Simulation summary

Formula	Symmetry	Case	Method	Remark	Result
amorphous In-Ga-Zn-O (In:Ga:Zn = 2:2:1)	-	O atom (neighbours Ga at 1.84 Å (which has 4 O), Zn at 1.88 Å (4 O), In at 2.13 Å (5 O); 3.94 Å from the defect) at interstitial H (charge -1; as H on metal; nearest metals Zn at 1.7 Å, Ga at 1.7 Å, Ga at 3.1 Å, Ga at 3.4 Å and Zn at 3.5 Å)	HSE06 ΔSCF on r²SCAN geometries	not checked against measurements; a learned potential made the glass; usually not the lowest form at this charge; without the cell's charged background, about 0.2 eV higher per unit of positive charge	EB(O 1s) − ⟨EB(O 1s, defect-free film)⟩ -0.18 eV
monoclinic HfO2(010) sandwiched between TiN(001) electrodes with an excess of 3.7 O atoms/nm²	-	O atom (bonded to 2 Hf at 2.08 to 2.14 Å and 1 Ti at 2.08 Å; 2.5 Å from the defect's centre; 2.0 Å into the monoclinic HfO2(010) from the electrode's outer plane) at an O vacancy (2.0 Å into the monoclinic HfO2(010) from the electrode's outer plane) in a stack	r²SCAN ΔSCF	atoms' shifts narrowly missed their lab check; one small model of the interface; a lower structure may be missing	O 1s core-level shift relative to the same atom in the defect-free structure 0.12 eV
ZnGaInO4	P2/m	Sn dopant on a Ga site, Ga and Zn ordered in rows, charge +1, atom: O with 1 Ga at 1.91 Å, 1 Sn at 1.99 Å and 2 Zn at 2.01 to 2.39 Å, 2.0 Å from the defect	PBEsol ΔSCF on r²SCAN geometries	such values missed their lab check	oxygen 1s core-electron binding energy minus its value at the same site in the defect-free lattice 0.68 eV; O 1s core-level shift with respect to the site-averaged pristine bulk value 0.94 eV
bare Ru(0001) slab	-	O atom (bonded to 3 Ru of the surface) of the adsorbed product of the step OMe* → O* + CH3* (earlier: OMe is adsorbed alone), surface coverage 0.99 nm⁻²	RPBE ΔSCF on r²SCAN+rVV10 geometries	not checked against measurements; the product may have lower forms	core-level O 1s binding-energy shift (relative to O bonded to H and C in gaseous MeOH, after adding the adsorbate-free surface's work function) -3.77 eV
HfZrO4	Pc	Ti on Hf's site, polar orthorhombic phase, Hf and Zr in alternate (001) planes, charge 0, atom: O with 1 Ti at 1.87 Å, 1 Hf at 2.21 Å and 1 Zr at 2.26 Å, 1.9 Å from the defect	PBEsol ΔSCF on r²SCAN geometries	such values missed their lab check	oxygen 1s core-electron binding energy minus its value at the same site in the defect-free lattice 0.03 eV; O 1s core-level shift with respect to the site-averaged pristine bulk value -0.20 eV
amorphous In-Ga-Zn-O (In:Ga:Zn = 2:1:1)	-	hydroxyl's O at interstitial H (charge +1)	LAK ΔSCF on r²SCAN geometries	a learned potential made the glass; without the cell's charged background, about 0.2 eV higher per unit of positive charge; some sites aren't minima in HSE06; some sites include a lasting rearrangement of the glass	average O 1s binding energy shift of 27 sites with respect to the O average in the defect-free film 1.76 eV; XPS binding-energy shift of O 1s from the oxygen average in the defect-free film (lowest value among 27 sites) 1.10 eV; shift in O 1s core-electron binding energy (ΔCEBE) from the O average of the film without defects, maximum of 27 sites 2.44 eV; average O 1s BE shift for the 6 sites with 2 In and 1 Zn nearest neighbors (vs. the O mean in the defect-free film) 1.67 eV; O 1s ⟨ΔEb⟩ over the 7 sites with bonds to 3 In (zero at the mean O binding energy of the film without defects) 1.99 eV; mean shift in O 1s core-electron binding energy (ΔCEBE) across the 4 sites whose first coordination shell is 1 In, 1 Ga and 1 Zn, measured from the O average in the defect-free film 1.60 eV
α-cristobalite SiO2(101) surface with 4.9 single silanol groups per nm²	-	O atom (in Cl3HMoO; bonded to H and Mo; accepting an H bond from O, donating an H bond to O) of the adsorbed product of the step O-MoCl4* + H2O → O-MoCl3(OH)* + HCl (earlier: MoCl5 binds at O-H and loses Cl as HCl), surface coverage 0.61 nm⁻²	r²SCAN ΔSCF on r²SCAN+rVV10 geometries	not checked against measurements; the product may have lower forms	XPS chemical shift of O 1s vs. O bonded to 2 H in H2O(g) -2.11 eV; initial-state contribution to the oxygen 1s chemical shift from oxygen with 2 bonded hydrogen neighbours in H2O vapour 1.46 eV; O 1s final-state shift (screening part only) vs. O bonded to 2 H in H2O(g) -3.57 eV
amorphous InGaO_x (In/Ga = 2/1)	-	O atom (neighbours Ga at 1.91 Å (which has 4 O), In at 2.11 Å (5 O), In at 2.17 Å (6 O), Ga at 2.19 Å (5 O)), quenched, defect-free, sample ID 1	LAK ΔSCF on r²SCAN geometries	not checked against measurements; a learned potential made the glass	EB(O 1s) − ⟨EB(O 1s, defect-free film)⟩ 0.17 eV